DFT results

m-O$_2$Zr, F$_\text{i}$–H$_\text{i}$, charge -1, spin 1/2, about C1 symmetry, nucleus: Zr with 7 O at 2.11 to 2.30 Å and 1 H at 2.43 Å, with the most spin | DD-PBE0 on HSE06 geometries (remark: not checked against measurements; this charge is never the stable one; the sign means little, as η is near 1) | e²qQ/h (⁹¹Zr) 15.2 MHz
a-HfO$_2$ (6.7 OH/nm²), tetrakis(ethylmethylamido)hafnium adsorbed on a full inhibitor layer of acetylacetone (enol) (bound by Hacac + OH* → C5H7O2* + H2O; 3.3 per nm²), less one molecule per cell,, 1.19 nm² cell | optB88-vdW//r²SCAN+rVV10 (remark: not checked against measurements; crowded by its periodic images; one patch of a glass that a learned potential made) | molecular adsorption energy, E(surface + molecule) − E(surface) − E(molecule) -1.33 eV
gaseous CoCl2(C2H4) | PBE0-D3(BJ) | BS-doublet energy relative to the quartet state 69.3 kJ/mol
loss of one H atom from adsorbed CH$_3$CHC(O)CHCHCCH to the Mo(110) surface, leaving CH$_2$CHC(O)CHCHCCH* and H* | rev-vdW-DF2 (remark: not checked against measurements) | energy change of the surface reaction, each species adsorbed on its own -0.60 eV
interstitial O in amorphous In-Ga-Zn oxide (In:Ga:Zn = 1:1:2), at a site where it rests at charge 0 as a peroxide ion, with O bonded to Ga at 1.93 Å, In at 2.19 Å, and O bonded to In at 2.07 Å, Zn at 2.20 Å | HSE06 (relaxed in HSE06) (remark: a learned potential made the glass; not checked against measurements, and a related check on crystals missed; one site in one model) | charge-state transition level (0/-) under the CBM 0.72 eV | charge-state transition level (-/2-) under the CBM 1.20 eV | charge-state transition level (0/2-) referenced to the VBM 1.59 eV | charge-state transition level (0/-) referenced to the VBM 1.83 eV | charge-state transition level (-/2-) referenced to the VBM 1.35 eV
(CH$_3$)$_3$CN adsorbate layer on the Si termination of hexagonal MoSi$_2$(10$\bar{1}$1), 1.78 nm² cell | rev-vdW-DF2 (remark: not checked against measurements; the surface itself rearranges) | mean energy of formation per adspecies at a surface density of 5.6 nm⁻², relative to CH$_4$(g), NH$_3$(g) and H$_2$(g) 3.80 eV
anatase O$_2$Ti, point defect Zr$_\text{Ti}$ | DD-RSH-CAM (remark: this charge state isn't settled) | nearest-neighbour distance d$_{NN}$ of Zr (neighbour: O), charge +2 1.96 Å | distance of the Zr atom from the lattice site, charge +2 0.08 Å | nearest-neighbour distance d$_{NN}$ of Zr (neighbour: O), charge 0 2.03 Å | distance of the Zr atom from the lattice site, charge 0 0.00 Å
Si dangling bond (backed by two Si and one O) with B in place of the Si near the interface of La-doped HfO2/SiO2 on Si(001), 0.4 Å into the Si from interface 4, the lower (001) face of Si against SiO2 | HISS (remark: one site in one model; not checked against measurements) | passivation reaction energy (negative if exothermic) exchanging atoms with α-rhombohedral B and Si (Fermi level at mid-gap of Si) -0.10 eV
gas-phase dissociative ionization e⁻ + GeHEt3 → GeHEt2 + C2H5⁺ + 2 e⁻ | r²SCAN-D4//ωB97X-D3(BJ) (remark: not checked against measurements) | thermochemical reaction threshold ΔE(0 K) 11.22 eV
Ta in Im$\bar{3}$m, No. 229, freestanding nanowire (growth direction [110], diameter 0.83 nm), 14 atoms per repeat | r2SCAN | fraction of bulk bonds broken in the ideal cut (bond cutoff 3.44 Å) 37 % | fraction of undercoordinated atoms in the ideal bulk-cut structure 86 %
amorphous InGaZnO4 (cooled at 3 K/ps), In atom (neighbours O at 2.07, 2.11, 2.12, 2.16 and 2.19 Å; nearest metal Zn at 2.97 Å; 4.34 Å from the defect) at an O vacancy (charge +1; the missing O was bonded to 1 In, 1 Ga and 2 Zn; nearest metals Ga at 1.6 Å, In at 2.1 Å, Zn at 2.5 Å, Zn at 2.5 Å and Zn at 3.7 Å) | r2SCAN (remark: a learned potential made the glass; this form is never the stable one in HSE06) | spin-up minus spin-down s-electron count in the atomic PAW sphere 0.003 electrons | p component of the local spin magnetization in the PAW sphere 0.002 electrons | local d spin magnetization in the PAW sphere 0.001 electrons
an O vacancy with added N near the interface of amorphous HfO2 on amorphous In3GaZn2O8, 0.1 Å into the amorphous HfO2 from interface 1 | r2SCAN (remark: one site in one model; a lower structure may be missing; not checked against measurements) | E$_{bind}$ of N (isolated-atom reference, positive = stable against loss of the atom), same charge +2 with and without the atom 1.42 eV | binding energy with respect to atomic N (positive = exothermic binding) at E$_F$ = E$_C$ of amorphous In$_3$GaZn$_2$O$_8$ 2.98 eV
TiAl in P4/mmm, superlattice intrinsic stacking fault on (111), with a shift of 1/6[11-2], under 2% compressive biaxial strain in the plane | r2SCAN (remark: rough) | normal displacement across the fault (positive for expansion) -0.01 Å
amorphous Si3N4 with 4.3 NH2 and 4.3 NH per nm², carrying the product of Mo(C6H6)2 → Mo(C6H6)* + C6H6, H2 adsorbed, 1.16 nm² cell | r²SCAN+rVV10 (remark: includes a rearrangement of the surface; one patch of a glass that a learned potential made; the adsorbed molecule has a nearly broken bond; the precursor's own reaction is doubtful; the slab has a lower form) | shortest distance from the molecule's H to the surface's Mo 1.81 Å | largest relative increase in intramolecular H–H bond length on adsorption 24 % | net Bader charge of the adsorbed molecule -0.26 e
an extra Ca atom in amorphous Ta2O5, charge +2, Fermi level at mid-gap, mean over cells' lowest sites | DD-PBE0 on r²SCAN geometries (remark: not checked against measurements; a learned potential made the glass) | formation energy with μ_Ca set to the energy of an isolated Ca atom -7.95 eV
Si$_{0.5}$Ge$_{0.5}$(100)-(2×1), with one H on each dimer atom, etch step (*Ge)2(*SiH)GeH + HF(g) → (*Ge)(*SiH)GeHF + *GeH (HF breaking the Ge-Ge back bond), 1.22 nm² cell | transition-state theory on r²SCAN+rVV10 (remark: this method missed its lab check on barriers; one random arrangement of the alloy) | log10 of the rate of passing over the activation barrier in s⁻¹ per available site, gas reactant at 1 Torr, 25 °C -20.7 | log10 of the rate of passing over the activation barrier in s⁻¹ per available site, gas reactant at 1 Torr, 250 °C -10.5 | log10 of the rate of passing over the activation barrier in s⁻¹ per available site, gas reactant at 1 Torr, 600 °C -4.9 | log10 of the first-order rate constant in s⁻¹ for reaction of the adsorbed reactant at 25 °C -15.2 | log10 of the first-order rate constant in s⁻¹ for reaction of the adsorbed reactant at 250 °C -3.6
the aqueous cleavage of the B-N bond of B(OH)2-NHSiH3 (a cluster model of SiBN) by water (helped by H3PO4), 3 further explicit waters, etchant at 1 mol/L, associative path | r²SCAN-D4/SMD//B3LYP-D4 (remark: this method missed its lab check; in ωB97M-V/SMD it lies below a neighboring minimum, so is no barrier from that side) | G$_{rel}$ of the 2nd TS (H transfer, 25 °C, reference: reactants at infinite separation) 12.4 kJ/mol
substoichiometric polar Pca2_1 Hf$_{0.75}$Zr$_{0.25}$O$_2$ with uncompensated oxygen vacancies occupying 1.56% of the O sublattice, stress-free, one quasi-random Hf24Zr8O63 cell, uniform polarization reversal with oxygen crossing the cation planes, through Pbcm | HSE06 on r²SCAN+rVV10 geometries | theoretical E$_{gap}$ (at the transition state) 2.9 eV
gaseous NEt2, name: diethylaminyl radical | ωB97M-V//ωB97X-D3(BJ) (remark: not checked against measurements) | vertical IP 9.10 eV | adiabatic IE with rearrangement upon ionization 5.09 eV | vertical electron affinity (VEA) 0.47 eV | vertical detachment energy of the anion 0.75 eV
Y-Ta co-doped Pbcn Hf$_{0.5}$Zr$_{0.5}$O$_2$ (6.25 cat.% Y, 6.25 cat.% Ta), stress-free, one quasi-random Hf14Zr14Y2Ta2O64 cell | r2SCAN (remark: not checked against measurements) | theoretical E$_{gap}$ (counting any defect levels) 4.7 eV
amorphous SiO2 with 4.1 OH per nm², carrying the product of O-H* + Ru(EtCp)(dmpd) → O-Ru(EtCp)* + Hdmpd, reaction Ru(EtCp)* + H2 → RuH(EtCp)* + H* (with that H on an atom that held the fragment), 1.45 nm² cell | rev-vdW-DF2//r²SCAN+rVV10 (remark: not checked against measurements; one patch of a glass that a learned potential made; the precursor's own reaction is doubtful; the reference surface isn't in its lowest form; the reference surface relaxed to a lower form; the slab has a lower form) | E$_{TS}$ − E$_{IS}$, with the adsorbed state as initial state (IS) 0.86 eV | ΔE‡ relative to the separated reactants 0.51 eV
gas-phase reaction AlH(CH3)I → Al(CH3) + HI | transition-state theory on CCSD(T)//PBE0-D3(BJ) with Lindemann falloff (remark: the same calculation in ωB97M-V missed its lab check on main-group rates; the saddle lies below the separated products) | log10 of the pressure-dependent rate constant in s⁻¹ at 300 °C and 100 Pa of N$_2$ -10.5
the gas-phase dissociative ionization e⁻ + MoO2Cl2(py) → MoO2Cl(py) + Cl⁺ + 2 e⁻, py: pyridine | B2GP-PLYP-D3(BJ)//ωB97X-D3(BJ) (remark: not checked against measurements) | thermochemical reaction threshold ΔE(0 K) 16.41 eV
bare (0001) face of ruthenium, reaction HfCp(NMe2)3 → C11H22HfN3* + H* (by C-H scission; HfCp(NMe2)3 = (cyclopentadienyl)tris(dimethylamido)hafnium) at a full inhibitor layer of 2,2,6,6-tetramethyl-3,5-heptanedione (enol) (bound by Hthd → C11H19O2* + ½ H2; 1.9 per nm²), less one molecule per cell,, 1.57 nm² cell | rev-vdW-DF2//r²SCAN+rVV10 (remark: not checked against measurements; the inhibitors move aside, over an unknown barrier) | ΔE‡ relative to the separated reactants -1.04 eV | E$_{TS}$ − E$_{IS}$, with the adsorbed state as initial state (IS) 0.81 eV | ΔE‡ shift of the TS level by the inhibitor (inhibited − uninhibited, best site on each) 1.29 eV | reaction energy from the separated reactants to the adsorbed products -2.05 eV
gas-phase reaction AsH2(NEt2) → AsH3 + EtN=CHMe | PBE0-D3(BJ) | magnitude of the imaginary frequency at the transition state 678 cm^-1 | breaking C-H bond length in the transition state 2.267 Å | breaking As-N bond length in the transition state 1.961 Å | d(As-H) of the forming bond in the transition state 1.997 Å
overlayer of OH species on the ZrSi$_2$(021) slab terminated by Si atoms (bulk axes c < a < b), 0.92 nm² cell | rev-vdW-DF2 (remark: not checked against measurements; the surface itself rearranges; at best metastable in rev-vdW-DF2; may be far too high, as forms that rebuild the surface were set aside) | average formation energy per adsorbate at a coverage of 17.5 nm⁻², relative to gas-phase H$_2$O and H$_2$ -1.01 eV
NiAl in Pm-3m, in biaxial tension in (111), equal strains in the plane, free along its normal | RPBE (remark: past the first instability in r2SCAN) | mean in-plane Cauchy stress at a biaxial strain of 22% 24.5 GPa
Si–O bond scission by HF in water for the SiH(OH)$_2$–OSiH$_3$ cluster model of hydrogen silsesquioxane (HSQ), 3 further explicit waters, etchant at 1 mol/L, associative path | ωB97M-V/SMD//B3LYP-D4 (remark: this method missed its lab check) | electronic energy of the post-reactive complex measured from the reactants at infinite separation -48.9 kJ/mol
AsNb in I4$_1$md, No. 109, freestanding nanowire (growth direction [110], diameter 0.61 nm), 8 atoms per repeat, as Nb4As4 | PBEsol on rescaled r²SCAN geometries (remark: partly reconstructed from the ideal cut) | N(E$_F$) 0.318 states/(eV atom)
AsB in F$\bar{4}$3m, No. 216, Shockley partial with its Burgers vector at 90° to the dislocation line, Burgers vector 1/6⟨112⟩, line along ⟨110⟩, glide plane (111), core structure: glide set, with the single-period reconstruction, dipole array with cores 16 Å apart | HSE06 on r²SCAN geometries (remark: not checked against measurements; the cell has little or no gap, so it may not be converged) | average line energy of the As- and B-terminated dislocation cores, sum of core, elastic strain and fault terms 1.003 eV/Å
gaseous Ni(MeCp)(OH), name: hydroxo(methylcyclopentadienyl)nickel | B2GP-PLYP-D3(BJ)//ωB97X-D3(BJ) (remark: the singlet is spin-contaminated, so the true gap is probably about twice this) | triplet-to-singlet electronic energy change 0.53 eV
neutral complex [W(OH)4(H2O)2] in water, distorted octahedral, triplet | ωB97M-V/SMD//B3LYP-D4 with no outer waters | IAO charge on W 1.73 e | mean IAO charge of the hydroxo ligands -0.51 e | ⟨q$_{IAO}$⟩ of the H₂O ligands 0.16 e | maximum hydrogen IAO charge 0.438 e | spin density condensed to the tungsten atom 1.84